Ir(111), with a quarter layer of O in fcc hollows (2×2), surface Ir atom (bonded to H and 9 Ir, and to Si of the adsorbate; 1.1 Å below the adsorbate-free surface's top heavy atom) beside reacted SiH3(NMe2) (split into C2H7NSi (on Ir and O), H (on Ir) and OH (with O from the slab, with no bond to the surface)), coverage 0.98 per nm²
functional: r2SCAN ΔSCF on r2SCAN+rVV10 geometries
remark: its lab check passed, but had no case like this; other products may be lower
Ir 4f7/2 core-level binding energy (CLBE, Fermi-level reference, aligned to one measured peak): 60.43 eV
Ir 4f7/2 relative binding energy (substrate line set to zero): -0.38 eV
initial-state Ir 4f7/2 chemical shift referenced to the substrate signal: -0.63 eV
Ir 4f7/2 final-state shift vs. the substrate line: 0.25 eV